{"compound": "pyrite-type CdSe2", "space_group": "Pa-3", "system": "P substituting for Se, 1 in 16", "method": "DFT-PBEsol", "lattice constant a [angstrom]": 6.587, "average distance from the dopant atom to the nearest neighboring atom [angstrom]": 2.270, "relative change in mean atomic volume [%]": -1.139}